Calculated properties

orthorhombic CsBeAsO4 in Pna21 by diffusion Monte Carlo on cohesion (with LDA's fixed nodes) => DMC atomization energy per atom 4.76 eV atom⁻¹
antifluorite Na2S in Fm-3m by diffusion Monte Carlo on cohesion (with LDA's fixed nodes) => DMC atomization energy per atom 3.01 eV atom⁻¹; vs measured: cohesive energy 2.94 eV per atom (heats of formation)
tetragonal Sr3AlO4F in I4/mcm by diffusion Monte Carlo on cohesion (with LDA's fixed nodes) => DMC atomization energy per atom 5.67 eV atom⁻¹
triclinic K3NS2O6·H2O in P-1 by diffusion Monte Carlo on cohesion (with LDA's fixed nodes) => DMC atomization energy per atom 3.99 eV atom⁻¹
α-cesium monoantimonide by diffusion Monte Carlo on cohesion (with LDA's fixed nodes) => DMC atomization energy per atom 2.30 eV atom⁻¹
orthorhombic potassium tritelluride in Pnma by diffusion Monte Carlo on cohesion (with LDA's fixed nodes) => DMC atomization energy per atom 2.65 eV atom⁻¹
tetragonal Ba4SbAsO in I4mm by diffusion Monte Carlo on cohesion (with LDA's fixed nodes) => DMC atomization energy per atom 3.97 eV atom⁻¹
tetragonal Si3P4 in I-42m by diffusion Monte Carlo on cohesion (with LDA's fixed nodes) => DMC atomization energy per atom 4.09 eV atom⁻¹
Y6MgSi2Se14 in P3 by diffusion Monte Carlo on cohesion (with LDA's fixed nodes) => DMC atomization energy per atom 4.91 eV atom⁻¹
orthorhombic Mg4Te3Se in Pmn21 by diffusion Monte Carlo on cohesion (with LDA's fixed nodes) => DMC atomization energy per atom 3.216 eV atom⁻¹
BaMgF4 in C2/c by diffusion Monte Carlo on cohesion (with LDA's fixed nodes) => DMC atomization energy per atom 5.09 eV atom⁻¹
monoclinic dimethyltellurium diiodide in C2/c by diffusion Monte Carlo on cohesion (with LDA's fixed nodes) => DMC atomization energy per atom 3.27 eV atom⁻¹